- ScCu2Al (Fm-3m), (110) surface: r2SCAN meta-GGA surface energy per unit area 1.6 J/m2
- Ba4Ge2Te5Se3 (P1), (10-1) surface: r2SCAN+rVV10 surface energy per unit area 0.4 J/m2